First-principles data

Formula & Case & Method & Remark & log10 k_HPL at 100 °C (k in cm³/molecule/s) & log10 k_HPL at 200 °C (k in cm³/molecule/s) & log10 k_HPL at 300 °C (k in cm³/molecule/s) & log10 k_HPL at 400 °C (k in cm³/molecule/s) \\
\hline
gas-phase ligand exchange Pt(acac)2 + BH3 → PtH(acac) + BH2OC(CH3)(CHC(CH3)(O)) & acac: acetylacetonate & transition-state theory with Eckart tunneling on r2SCAN-D4//ωB97X-D3(BJ) & not checked against measurements; the pair may be trapped as a complex & -17.2 & -16.4 & -15.8 & -15.4 \\